Calculated properties

We ran r2SCAN+rVV10 on P213 PdGa(110) on Ia-3 In2O3(110) and found that its shortest distance across is 1.82 Å and its interface dipole is 0.56 eV.

We ran r2SCAN+rVV10 on P-3m1 BaMg2Sb2(10-11) on P42/mnm TiO2(100) and found that its work of separation is 0.74 J/m², its shortest distance across is 1.99 Å and its interface dipole is -1.55 eV.

We ran r²SCAN on Zn incorporated on Ge or Si sites at the boundary between the Si0.5Ge0.5 layer and the underlying Si(110) (1.19×10¹⁴ cm⁻²) (remark: the alloy is an ordered stand-in) and found that its energy relative to the main interface site (in place of Si, in the interior of Si) is 0.43 eV, its energy relative to the main interface site (in place of Si, in the fifth atomic layer of Si) is 0.43 eV, its energy relative to the main interface site (in place of Si, in the third atomic layer of Si) is 0.40 eV, its energy relative to the main interface site (in place of Si, in the first atomic layer of Si) is 0.23 eV, its energy relative to the main interface site (in place of Ge, in the first atomic layer of Si0.5Ge0.5) is 0.11 eV and its energy relative to the main interface site (in place of Si, in the first atomic layer of Si0.5Ge0.5) is 0.13 eV.

We ran r²SCAN on a ScPt/GaN(000-1) stack and found that its interface energy is 0.68 J/m².

We ran r2SCAN+rVV10 on the cubic RuSe2(100)/orthorhombic MoO3(100) interface and found that its work of separation is 0.32 J/m², its shortest distance across is 2.20 Å and its interface dipole is -1.55 eV.

When Ti3Pt on CdTe(001) is calculated with r2SCAN with HSE06 band edges (remark: this method failed its lab check), the electron barrier is 0.34 eV and the hole barrier is 0.91 eV.

We ran r2SCAN+rVV10 with HSE06 band edges on cubic Mg2Ge(110) on top of cubic NbRuSb(110) and found that its valence offset (film less substrate) is 0.31 eV and its conduction offset (film less substrate) is -0.26 eV.

When the Si/Si0.375Ge0.59375Sn0.03125 heterojunction grown on Si0.875Ge0.125(001) is calculated with HSE06 + spin-orbit coupling, the electron barrier from the first layer into the second is 0.283 eV, the hole barrier from the first layer into the second is -0.683 eV, the calculated first layer's gap is 1.047 eV and the calculated second layer's gap is 0.647 eV.

We ran r2SCAN+rVV10 on the cubic Mo3Ga(100)/orthorhombic GeS(001) interface and found that its shortest distance across is 2.36 Å and its interface dipole is -0.59 eV.

We ran r²SCAN on crystalline V3TiN4 on amorphous HfO2 (remark: a learned potential made the glass) and found that its work function of the parted electrode is 3.219 eV and its unrelaxed work of separation is 1.498 J/m².

When crystalline Zr3W/HfO2, interfacial oxygen 4.5 nm⁻² is calculated with r²SCAN (remark: a learned potential made the glass), the work function of the parted electrode is 3.803 eV and the unrelaxed work of separation is 3.552 J/m².

When the hexagonal PtSn(10-10)/cubic Ba3SnO(100) interface is calculated with r2SCAN+rVV10, the work of separation is 1.62 J/m², the shortest distance across is 2.80 Å and the contact potential is 1.51 eV.

When Co(0001)/Ta3N5(110) is calculated with r2SCAN+rVV10 with HSE06 band edges, the electron barrier is 0.42 eV.

When Sn(100)/corundum-structured Al2O3(01−12) is calculated with r2SCAN+rVV10 with HSE06 band edges, the electron barrier is 3.95 eV.

We ran r2SCAN with HSE06 band edges on a CaSi/ZnO(0001) stack (remark: this method failed its lab check) and found that its electron barrier is -1.02 eV and its hole barrier is 3.52 eV.

We ran r2SCAN+rVV10 on the cubic LaZn(110)/hexagonal MoP(10-11) interface and found that its work of separation is 3.01 J/m², its shortest distance across is 2.52 Å and its contact potential is -1.22 eV.

We ran r2SCAN+rVV10 on the cubic Dy2O3(110)/InSe(0001) (P63/mmc) interface and found that its work of separation is 0.40 J/m², its shortest distance across is 2.83 Å and its interface dipole is -0.32 eV.

When Fm-3m Rh(111) on P63mc BeO(0001)A is calculated with r2SCAN+rVV10 with HSE06 band edges (remark: this method failed a lab check: a barrier's change between two metals on one substrate), the electron barrier is 5.56 eV and the hole barrier is 4.03 eV.

When a NbIr/β-Ga2O3(001) stack is calculated with r2SCAN with HSE06 band edges (remark: this method failed its lab check), the electron barrier is -0.08 eV and the hole barrier is 4.26 eV.

When the interface between ZrO2 and GaSb is calculated with r2SCAN with hybrid band edges (remark: a learned potential made the glass; this method failed its lab check), the electron barrier is 1.634 eV and the hole barrier is 3.298 eV.

We ran r2SCAN+rVV10 on C2/m Ga2O3(100) on Fm-3m GeTe(100) and found that its work of separation is 0.46 J/m², its shortest distance across is 3.16 Å and its interface dipole is 0.65 eV.

When Pt(111)/B2O3(01−11) is calculated with r2SCAN+rVV10, the spacing is 2.68 Å.

When trigonal Te(10-10) on top of orthorhombic YCrO3(100) is calculated with r2SCAN+rVV10 with HSE06 band edges, the valence offset (film less substrate) is 1.88 eV and the conduction offset (film less substrate) is -2.14 eV.

We ran r²SCAN on an Y3Si5/ZnO(0001) stack and found that its interface energy is -3.86 J/m².

We ran r2SCAN with HSE06 band edges on a Ta2Ni/SiGe(110) stack (remark: this method failed its lab check) and found that its electron barrier is 0.58 eV and its hole barrier is 0.45 eV.

When the interface between Y0.7La0.3O1.5 and GaN is calculated with r2SCAN with hybrid band edges (remark: a learned potential made the glass), the hole barrier is 0.744 eV.

We ran r2SCAN+rVV10 with HSE06 band edges on Ga(010) on BaF2(111) (fluorite structure) and found that its electron barrier is 3.25 eV.

When the tetragonal BaTiO3(100)/SiC(110) (F-43m) interface is calculated with r2SCAN+rVV10, the work of separation is 2.07 J/m², the shortest distance across is 1.67 Å and the interface dipole is -0.94 eV.

When Fm-3m GeTe(111) on Pnma BaCu2Se2(101) is calculated with r2SCAN+rVV10 with HSE06 band edges, the valence offset (film less substrate) is 0.68 eV and the conduction offset (film less substrate) is -0.72 eV.

When the Zn0.5Hg0.5S/GaAs heterojunction grown on GaAs(110) is calculated with HSE06 + spin-orbit coupling (remark: this method failed a lab check: barrier for electrons), the electron barrier from the first layer into the second is 0.756 eV.

When the tetragonal WB(001)/orthorhombic Li3PO4(100) interface is calculated with r2SCAN+rVV10, the shortest distance across is 2.37 Å and the interface dipole is 1.93 eV.

When the cubic GeTe(100)/tetragonal CaO2(001) interface is calculated with r2SCAN+rVV10, the work of separation is 0.38 J/m², the shortest distance across is 3.02 Å and the interface dipole is 0.35 eV.